Calculated properties

formula  symmetry  system  method  remark  result
w-aluminum nitride  -  Ti–S defect pair (Ti(Al)–S(N)), ground-state configuration in each charge state  r²SCAN  not checked against measurements  donor level (+/0) above E_v 3.47 eV; pressure coefficient of the (+1/0) charge transition level with respect to the valence band edge 7 meV/GPa; d(E_C − E_T)/dp, +1/0 level 35 meV/GPa
the aqueous oxidation of the Si-C bond of Si(OSiH3)(OH)2-CH3 (a cluster model of a low-k organosilicate) by HO2⁻  -  3 further explicit waters, etchant at 1 mol/L, multistep oxidation  ωB97M-V/SMD//B3LYP-D4  this method missed its lab check  Gibbs free energy of the reactant complex relative to the separated reactants at 25 °C -11.0 kJ mol⁻¹; ΔG‡(TS1) vs. separated reactants (Si–O formation, 25 °C) 35.5 kJ mol⁻¹; ΔG(INT) vs. separated reactants (adduct, 25 °C) 10.4 kJ mol⁻¹; Gibbs free energy of the product complex relative to the separated reactants at 25 °C -335.0 kJ mol⁻¹
amorphous InGaZnO_x (In/Ga/Zn molar ratio 3/2/1)  -  O atom (bonded to 1 In, 1 Ga and 2 Zn; 3.87 Å from the defect) at interstitial H (charge +1; as a hydroxyl; nearest metals Ga at 2.5 Å, In at 2.6 Å, In at 2.8 Å, In at 3.1 Å and In at 3.3 Å)  r²SCAN  not checked against measurements; a learned potential made the glass; without the cell's charged background, about 0.2 eV higher per unit of positive charge; with the core hole its sign may differ  O 1s binding energy shift in the initial-state approximation, relative to the O mean in the pristine film 0.35 eV; ΔE_B(O 1s, initial state) with respect to the same site in the defect-free cell 0.14 eV
decomposition of surface-bound CF3CHO to surface-bound CF3CO and hydrogen adatom on Ir(100)  -  -  r²SCAN+rVV10//rev-vdW-DF2  the same calculation in rev-vdW-DF2 missed its lab check; no saddle was found on the path  maximum energy along the proposed reaction path, relative to the adsorbed reactant 0.00 eV; barrier along the proposed path, relative to the gas-phase reactant -1.83 eV
initially bare GaAs(110), after adsorbing 2.2 O per nm²  -  removal of one surface atom as AsO(g), 1.35 nm² cell  RPBE//r²SCAN+rVV10  not checked against measurements; a rebuilt layer, which a real surface needn't reach; an upper bound  lowest-energy removal cost among the sites examined, any ligands taken off the surface 3.70 eV
gaseous Co(CF3)(CO)3  -  name: tricarbonyl(trifluoromethyl)cobalt  binary-encounter-Bethe (BEB) theory on Hartree-Fock orbitals with an ωB97M-V threshold  not checked against measurements; its ionization threshold is unsure; a ground state's spin is unsure  total electron impact ionisation cross-section at 70 eV 13.5 Å²; total electron impact ionisation cross-section at 100 eV 14.6 Å²; total electron impact ionisation cross-section at 200 eV 13.5 Å²; total electron impact ionisation cross-section at 500 eV 9.09 Å²; total electron impact ionisation cross-section at 1000 eV 5.85 Å²
wurtzite zinc oxide  -  H–N defect pair (H(i)–N(O)), total magnetic moment 1 μB for q = +1 and 0 μB for q = 0, metastable configuration at q = +1  DD-r²SCAN  one vibration describes it poorly; from an extrapolated curve; such values missed their lab check  Huang–Rhys factor on the q = +1 potential energy surface, starting from the q = 0 structure 25
amorphous InGaZnO_x (In/Ga/Zn molar ratio 1/4/1)  -  O atom (neighbours Ga at 1.83 Å (which has 4 O), Ga at 1.86 Å (3 O), In at 2.21 Å (6 O); 2.3 Å from the defect) at an O vacancy (charge 0; the missing O was bonded to 3 Ga; nearest metals Ga at 1.6 Å, Ga at 1.7 Å, Ga at 2.4 Å, Ga at 2.8 Å and Ga at 3.2 Å), broadening of 1 eV, energy axis shifted so the ZnO peak matches experiment  r²SCAN with half a core hole  not checked against measurements; a learned potential made the glass  O K-edge σ_abs at peak 1 of 3 1.10 Mb; O K-edge XAS peak cross-section (peak 2 of 3) 0.82 Mb; σ_abs at the 3rd of 3 O K-edge peaks 0.54 Mb
alpha-Al2O3  R-3c  Mg on Al's site next to Si on Al's site, charge +1, spin 1/2, about C1 symmetry, nucleus: Mg with 6 O at 1.93 to 2.33 Å, part of the defect, 2.33 Å from the atom with the most spin  HSE06  the isotropic part lacks core polarization  isotropic part of the ²⁵Mg hyperfine tensor 2.36 MHz; ²⁵Mg axial hyperfine parameter b (A∥ = a + 2b) -0.41 MHz
Zr at the coincidence interface of Rh(111) with Ta-terminated WC-type TaN(0001)  -  substituting on the most open Rh site, one solute atom per 1.00 nm², matched at 16:13 surface cells, rotated by 13.9°, TaN strained by 1.5% and 1.5%  r²SCAN  not checked against measurements; an idealized interface, with no sites tried inside the TaN  dopant or impurity segregation energy, bulk Rh substitutional site as zero (negative if trapped) 1.51 eV
bixbyite yttrium oxide  -  Co substituting for Y, charge -2, spin 1, on the Y site with 6 O at a mean 2.28 Å, about C1 symmetry, nucleus: Co with 3 O at 2.01 to 2.09 Å, part of the defect and with the most spin  HSE06  not checked against measurements  C_Q(⁵⁹Co) 52.6 MHz; η_Q 0.68
gas-phase reaction LaCp2(NEtMe) → LaCp2 + NEtMe  -  -  a collision-limit estimate on r²SCAN-D4//PBE0-D3(BJ)  not checked against measurements  log10 of the upper-bound first-order rate constant (s⁻¹) in the high-pressure limit at 200 °C -14.2; log10 of the upper-bound first-order rate constant (s⁻¹) in the high-pressure limit at 300 °C -8.1; log10 of the upper-bound first-order rate constant (s⁻¹) in the high-pressure limit at 400 °C -3.9
interstitial H near the interface of amorphous Al2O3 on bixbyite In2O3(001)  -  2.3 Å into the bixbyite In2O3 from interface 1, bonded to 1 O at charge +1, bonded to 2 In at charge -1, Fermi level at the VBM of bixbyite In2O3, against H2 molecules  HSE06  one site in one model; not checked against measurements  E_form(q = +1) -2.78 eV; E_form(q = 0) 2.63 eV
layer of atomic F on the Ni-terminated δ-Ni2Si(100) surface  -  b < a < c setting, 5.7 F/nm²  BEEF-vdW on rescaled rev-vdW-DF2 geometries  the same calculation in rev-vdW-DF2 missed its lab check on pure metals; the clean slab may be magnetic  average F adsorption energy referenced to gaseous HF less half a H2 molecule, negative if exothermic -0.76 eV
zincblende SiGe  -  O–O defect pair (O(i)–O(i)), an ordered alloy, charge 0, Cs symmetry, local vibrational mode: the 3rd highest of 7, shared by the defect's O and O  r²SCAN  -  fractional contribution of one of the defect's two oxygen atoms to the kinetic energy of the mode 0.43; fraction of the mode's kinetic energy on a Si atom 1.61 Å from the defect's O atom 0.27; proportion of the vibrational mode's kinetic energy carried by the other atom of the defect's O pair 0.19; fraction of the mode's kinetic energy on a Ge atom 1.81 Å from the defect's O atom 0.09; angular deviation from ⟨110⟩ of the motion of one atom of the defect's oxygen pair 13 degrees
trigonal Ta2N (ditantalum nitride)  P-3m1  unsupported (0001) film with a thickness of 2.94 nm, made, 18 atomic planes, Ta termination top and bottom, bulk-truncated d_12(Ta–N) = 1.26 Å, 300 K, I ∥ [11-20]  PBEsol on rescaled r²SCAN geometries  not checked against measurements  ballistic-limit G/W (chemical potential shift Δμ = -0.2 eV) 24.3 G₀/nm; ballistic-limit G/W (chemical potential shift Δμ = -0.1 eV) 21.3 G₀/nm; ballistic-limit G/W (chemical potential shift Δμ = +0.1 eV) 22.0 G₀/nm; ballistic-limit G/W (chemical potential shift Δμ = +0.2 eV) 22.5 G₀/nm
hexagonal SiC (silicon carbide)  P6_3mc  interstitial Ni atom at the Si-type core of the Frank partial of vacancy character, polytype 4H, Burgers vector b = 1/4[0001], line sense ⟨11-20⟩, fault lying in (0001), best core structure located, defects 12.3 Å apart along the core  r²SCAN  this method missed its lab check in Si; the clean core has a lower form, which was corrected for; the core shifts or is rebuilt, so it depends on the defects' spacing  segregation energy to the dislocation with E_F at VBM + 0.57 eV, sign chosen so that positive means attraction 3.29 eV; segregation energy to the dislocation with E_F at VBM + 1.74 eV, sign chosen so that positive means attraction 2.43 eV
Mg atom inserted into amorphous Ta3N5  -  Fermi energy at midgap  DD-PBE0 on r²SCAN geometries  not checked against measurements; a learned potential made the glass  equilibrium charge state 2 e
interstitial O near the interface of SiO2 on the polar faces of 4H-SiC  -  0.4 Å into the amorphous SiO2 from interface 2, the C face, (000-1), of 4H-SiC against SiO2, bonded to 1 C + 1 Si at charge +1, bonded to 3 Si at charge -2  TASK  one site in one model; the same calculation in HSE06 missed its lab check  defect effective U parameter centered on charge state 0 4.76 eV; defect effective U parameter centered on charge state -1 -0.35 eV
vitreous TiSi2O6  -  one CO2 molecule, min.-energy site, 1 cell, d(center–nearest atom) = 3.05 Å in pristine glass, min. contact d(O···O) = 3.04 Å  r²SCAN on r²SCAN+rVV10 geometries  not checked against measurements; a learned potential made the glass; for the intact gas, which may also react with the glass  solution energy (relative to the free gas, negative if bound) -0.20 eV
acid hydrolysis of the Si–N bond in the silicon nitride cluster model SiF3-NHSiH3 by H3O⁺ in aqueous solution  -  with 6 extra explicit water molecules and 1 M etchant, via an associative route  PBE0-D3(BJ)/SMD//B3LYP-D4  this method missed its lab check  Gibbs free energy of the reactant complex relative to the separated reactants at 25 °C 28.2 kJ mol⁻¹; ΔG‡(TS1) vs. separated reactants (Si–O formation, 25 °C) 38.6 kJ mol⁻¹; relative Gibbs energy of intermediate 1 (adduct, 25 °C, separated reactants = 0) 21.7 kJ mol⁻¹; G(TS2) − G(separated reactants) for H transfer at 25 °C 23.4 kJ mol⁻¹; relative Gibbs energy of the adduct INT2 (25 °C, separated reactants as zero) 18.3 kJ mol⁻¹; Gibbs free energy of TS3 (H transfer) relative to the separated reactants at 25 °C 17.6 kJ mol⁻¹
interstitial H near the interface of ZrO2/SiO2 on Si(001)  -  0.3 Å into amorphous SiO2 from interface 4 (lower Si(001)/SiO2 interface), bonded to 1 O at charge +1 and to 1 Si at charge -1  TASK  one site in one model; one charge is only metastable; its depth differs with its charge; the same calculation in HSE06 missed its lab check  thermodynamic transition level ε(0/-1) relative to the Si valence band maximum -0.39 eV
the bcc Mo(110) / 7 atomic planes of N-terminated rock-salt TaN(111) / bcc Mo(110) junction  -  listed from the bottom up, matched at 6:5:6 surface cells, strained by up to 0.9%, each crystal's close-packed rows turned from the last one's by 19° then 19°  RPBE  the same calculation in r2SCAN missed its lab check; an idealized interface  adhesion energy W_ad between the bottom Mo and the TaN film 1.82 J m-2
near-interface H interstitial at Si3N4 on GaN(1-100)  -  5.8 Å into the GaN from interface 2, bonded to 1 Ga + 1 N at charge +1, bonded to 3 Ga at charge -1, Fermi level at the VBM of GaN, against H2 molecules  HISS  one site in one model; the H stays a proton, with its electrons on the stack's own atoms; not checked against measurements  E_form(q = 0) 2.96 eV